[HSE06 hybrid DFT] InBa in Cmcm, (001) slab, 11.0 Å thick layer: calculated bandgap = 0.00 eV
[r2SCAN meta-GGA] HfNb2TiO8 in Pm, neutral Nb vacancy (site 2 of 2), 24-atom cell: DOS near EF (about ±0.4 eV) = 0.589 states/eV per atom
[DFT-LDA] AlCo3Mn2 in Cmmm, (100) slab, 7.9 Å thick layer (remark: doubtful: it includes the strain energy of another functional's geometry): surface energy = 3.32 J/m2
[DFT-LDA] HgGa4As4S in Cm, neutral Ga vacancy (site 3 of 4), 30-atom cell, from the pure elements (remark: doubtful: it includes the strain energy of another functional's geometry): formation energy = 3.50 eV
[HISS] RuSr2H6 in Fm-3m, (110) slab, 10.6 Å thick layer (remark: doubtful: it includes the strain energy of another functional's geometry): surface energy = 0.77 J/m2
[HSE12] BaPtGa3 in I4mm: DOS near EF (about ±0.4 eV) = 0.382 states/eV per atom
[mBEEF] Ba2Pt8As in Cm, La substituting for Ba, 1 in 6 (remark: doubtful: it includes the strain energy of another functional's geometry): substitution energy = -1.76 eV
[r2SCAN meta-GGA] Ni8Ti in I4/mmm, (100) slab, 14.9 Å thick layer: ⟨dNN⟩ = 2.448 Å, slab thickness d between the centres of the outermost atoms = 13.60 Å, closest atom–atom distance = 2.391 Å
[r2SCAN meta-GGA] Be2Si2P3As in C2, Ge substituting for Si, 1 in 16 (remark: doubtful: the cell isn't fully relaxed): substitution energy = 0.41 eV
[DFT (PBEsol)] Pb5SSe2Te2 in Immm, (100) surface, 8.8 Å film: surface energy = 0.29 J/m2
[r²SCAN+rVV10] Zn5NiSc6 in Cmmm: DOS near EF (about ±0.4 eV) = 0.677 states/eV per atom
[SevenNet-l3i5 (machine-learned potential)] Ti2HfCr3N6 in P3m1, Va_N^0 (site 2 of 6), relative to the pure elements, supercell of 48 atoms: formation energy = 2.29 eV
[HSE12] Ga2ZnMn5 in I4/mmm, (100) slab, 5.6 Å thick layer: magnetic moment = 2.40 μ_B/atom
[DFT-LDA] PdZrSrTe3 in P2_1/m, (010) slab, 8.2 Å thick layer (remark: doubtful: it includes the strain energy of another functional's geometry): surface energy = 0.72 J/m2
[DFT-LDA] InScYN3 in Imm2, Sc_Y^0, relative to the pure elements, supercell of 30 atoms (remark: doubtful: it includes the strain energy of another functional's geometry): formation energy = -0.16 eV
[r2SCAN meta-GGA] BiCuSr in R3m, (11-20) slab, 6.9 Å thick layer: CBM depth below vacuum = 3.46 eV
[HSE06 hybrid DFT] SrCa3Cd4P6 in Cm: Sr–neighbour distance averaged over the 11 closest atoms = 3.270 Å, Ca–neighbour distance averaged over the 11 closest atoms = 3.233 Å
[optB86b-vdW] Sn6Au2Mn in Immm, (001) slab, 7.1 Å thick layer: DOS near EF (about ±0.2 eV) = 0.716 states/eV per atom, spin polarization near the Fermi level = -28.13 %, largest atomic spin magnetic moment = 2.435 μ_B
[r2SCAN meta-GGA] MoWS3Se, Br_Se in a sheet, 1 out of 6: calculated widest gap in the density of states around EF = 1.406 eV, calculated gap between the highest occupied and lowest unoccupied levels = 0.000 eV
[r2SCAN meta-GGA] SnTaSSe3, Bi_Se (next to 1 Sn and 2 Ta) in a sheet, with 8.33% bismuth: DOS near EF (about ±0.4 eV) = 0.190 states/eV per atom
[DFT-LDA] Pb2Ag5O6 in P-31m, As_Pb, with 16.7% arsenic: DOS near EF (about ±0.4 eV) = 0.140 states/eV per atom
[EAM (force field)] Ni2Co3Cu3Al8 in Amm2: average volume per atom = 13.4 A^3/atom
[r²SCAN+rVV10] SrKBrI2 in Cmcm, Sr_I^0, cell size N_atoms = 30: total magnetic moment per cell = 1 μ_B, largest atomic spin magnetic moment = 0.161 μ_B
[DFT (PBEsol)] Al2GaP2Sb in I-4m2, (100) slab, 8.0 Å thick layer: IP = 4.87 eV